Calculated properties

[r2SCAN meta-GGA] Ta segregated at the Σ9 (114)[11̄0] symmetric tilt grain boundary in fcc Cu, substituting on the most compressed Cu site, one solute atom per 1.08 nm² (remark: this method missed its lab check): segregation energy from a substitutional site in bulk Cu (negative if bound) = 0.10 eV